Formula  System  Functional  Remark  Migration energy for long-range transport measured from the global-minimum site, charge state +1 [eV]
interstitial H in amorphous In-Si-O with an In/Si atomic ratio of 14/1  152-atom cell, configuration 3  HISS  a learned potential made the glass; the activation energy is too high, to judge by measurements on In-Ga-Zn oxides  1.42
interstitial hydrogen in amorphous indium tin zinc oxide (In:Sn:Zn = 4:1:1)  mean over samples  r2SCAN  a learned potential made the glass; the activation energy is too high, to judge by measurements on In-Ga-Zn oxides  1.25